CH2CH2OH adsorbed on Ru(0001) precovered with 1.3 hfac per nm², 1.59 nm² cell, hfac: hexafluoroacetylacetonate; rev-vdW-DF2 (remark: this method missed its lab check on clean surfaces); ΔEf (vs. CH4(g), H2O(g), H2(g)): 0.80 eV
2H-phase WS2 (P63/mmc) with 2.08% Sb-for-S substitution (dopant concentration 7.7×10²⁰ cm⁻³), periodically doped bulk layered solid, neutral dopants, cell held at the pristine r2SCAN+rVV10 size and shape, no spin-orbit interaction; r2SCAN on r2SCAN+rVV10 geometries (remark: not checked against measurements); E(lowest split CBM level, doped) − E_CBM(undoped): -0.006 eV; spectral weight of the lowest level of the split conduction band edge: 87 %; ΔE of the second-lowest split CBM level (doped minus undoped): 0.112 eV; CB-edge spectral weight in the 2nd-lowest split level: 10 %
divanadium nitride (space group P-31m), Sn_N center, most stable of the symmetry-inequivalent sites, chemical-potential limits from the pure elements or the onset of spontaneous vacancies, other compounds neglected; RPBE on r2SCAN geometries (remark: not checked against measurements); Sn impurity formation energy in the V-rich limit, referenced to bulk Sn: 5.85 eV; Sn impurity formation energy in the N-rich limit, referenced to bulk Sn: 8.40 eV
am-In2O3, O atom (bonded to 4 In; 3.11 Å from the defect) at an O vacancy holding two H (charge 0; as two H on metals; the missing O was bonded to 3 In; nearest metals In at 2.2 Å, In at 2.3 Å, In at 2.4 Å, In at 3.2 Å and In at 3.2 Å); LAK on r2SCAN geometries (remark: such values missed their lab check; a learned potential made the glass); ¹⁷O quadrupole coupling constant (C_Q): 2.24 MHz
sublimation 1/4 Mg4(OiPr)4(Me)4(s) → MgC4H10O(g), crystalline molecular solid, P2/c symmetry, primitive-cell Z = 2; rev-vdW-DF2 (remark: this method missed its lab check on differences between like compounds; probably too high, as the crystal has no thermal expansion or disorder); solid-to-vapor entropy change at 1 bar and 298 K: 226 J/(mol K)
a single Mg adatom on Rh(111), unreacted with the surface; GGA-PBEsol (remark: the same calculation in r2SCAN+rVV10 missed its lab check); adatom adsorption energy vs. free atom, sign chosen so that positive means bound: 2.74 eV
α-cristobalite SiO2(101) with a single-silanol density of 4.9 nm⁻², band of the symmetric Si-C stretch of CH3 bonded to Si (mixed with the symmetric Si-O stretch of O bonded to two Si; one mode per cell) at the reacting site before the step O-SiMe3* + Sn(NMe2)4 → O-Sn(NMe2)3* + SiMe3(NMe2) (earlier: SiMe3(NMe2) binds at O-H and loses NMe2 as HNMe2), 1.6 nm² surface cell; rev-vdW-DF2 (remark: not checked against measurements; less sure, as it couples to atoms that were held); out-of-plane IR intensity per cell: 4.8 km/mol
baddeleyite (zirconia), Ni_i center, q = +2; GGA-PBEsol; distance between Ni and its 4 nearest O neighbours: 1.85 Å; radial force constant kr between Ni and each of its 4 nearest O neighbours: 11.4 eV/Å²; distance between Ni and its 2 nearest Zr neighbours: 2.52 Å; radial force constant kr between Ni and each of its 2 nearest Zr neighbours: 6.0 eV/Å²
C (space group Fd-3m), Mg on C's site next to interstitial H, charge 0, spin 1/2, about Cs symmetry, nucleus: C with 4 C at 1.52 to 1.55 Å, 2.27 Å from the atom with the most spin, mean of 4 alike; PBEsol on HSE06 geometries; carbon-13 contact hyperfine coupling: 19.4 MHz; dipolar part of the ¹³C hyperfine interaction, (A∥ − A_iso)/2: 3.79 MHz; spin density integrated over the atom's Voronoi cell: 0.028 electrons
a Si dangling bond (backed by three Si) near the interface of Al2O3 on Si(001), 0.9 Å into the Si from interface 1, the upper (001) face of Si against Al2O3, total charge 0, reaction: Si-H + NH3 → Si-NH2 + H2; r2SCAN+rVV10 (remark: one path at one site in one model; an end point may not be fully relaxed; more than one step, with one saddle converged; not checked against measurements); energy at the top of the reaction barrier, taking the isolated uncharged passivated site plus NH3 in vacuum as zero: 1.37 eV
isolated Mg adatom at the B-type step (triangular microfacet) on Al(111); transition-state theory on r2SCAN+rVV10 (remark: this method missed its lab check on barriers; the prefactor is assumed, and may be tenfold off; only a scale, as the barrier is under 3 kT); push-out rate per path for descending the step at 25 °C: 2.1e+11 s⁻¹; push-out rate per path for descending the step at 100 °C: 3.4e+11 s⁻¹; push-out rate per path for descending the step at 250 °C: 6.2e+11 s⁻¹; push-out rate per path for descending the step at 400 °C: 8.5e+11 s⁻¹
Ge(100)-(2×1) surface made up of H–Ge–Ge–OH dimers with all OH groups on one side of the row, band of the rock of CH3 bonded to N (mixed with the N-C stretch of CH2 bonded to C and N; rock of CH3 bonded to C; the higher in wavenumber of 2 such; 3 modes per cell) at the reacting site after the step O-H* + Hf(NEtMe)4 → O-Hf(NEtMe)3* + HNEtMe, 1.3 nm² surface cell; GGA-PBEsol (remark: not checked against measurements; the product may have lower forms; rough, from few k-points); IR band intensity per simulation cell (sum over both field directions parallel to the surface): 260 km/mol
tellurium-doped diamond (Fd-3m, 3.12% of C sites substituted, 5.5×10²¹ cm⁻³), neutral dopants in a periodic supercell, lattice constants fixed at the undoped r2SCAN values, 3m site symmetry, without SOC; TASK on r2SCAN geometries (remark: not checked against measurements; another form is close in energy, and other methods may prefer it; its carriers are neither clearly free nor bound); doping-induced valence band edge shift (aligned at the host cores): 0.125 eV; VBM spectral weight: 84 %; atom-projected weight of Te at the valence band edge EV: 10 %
gas-phase reaction Pt(NH2)2F4 + NH3 → Pt(NH2)3F3 + HF; r2SCAN-D4//ωB97X-D3(BJ) (remark: the same calculation in ωB97M-V missed its lab check on transition metals' reaction enthalpies; spin-contaminated; a species has a lower, rearranged form); enthalpy of reaction at 298 K: -52.4 kJ/mol
ZB gallium arsenide, (B_Ga–As_Ga) defect complex, charge +1, spin 1/2, about Cs symmetry, nucleus: B with 4 As at 2.13 to 2.16 Å, part of the defect, 2.13 Å from the atom with the most spin; DD-PBE0 on HSE06 geometries; ¹¹B Fermi contact term A_iso: 6.15 MHz; b(¹¹B) (A∥ = a + 2b): 1.35 MHz; boron-11 quadrupole coupling constant (QCC): -0.13 MHz; spin density integrated over the atom's Voronoi cell: 0.024 electrons
a shorted capacitor of polar (Pca21) HfO2 (001) between Ti-ended TiC(111) electrodes, 8 cation planes thick, rock-salt TiC strained to fit the film, abrupt single-domain model, polarization counted from cubic fluorite, planes counted from the interface that the polarization points away from; r2SCAN+rVV10 (remark: not checked against measurements; the film became distorted at an interface); plane-resolved DOS at E = EF in cation plane no. 7: 0.066 per eV per cation; plane-resolved DOS at E = EF in cation plane no. 8: 0.36 per eV per cation